DFT results

Q: What does BLYP give for Ni6InBi (Pmm2) (remark: doubtful)?
A: The density of states within about 0.2 eV of the Fermi energy is 0.799 states/eV per atom.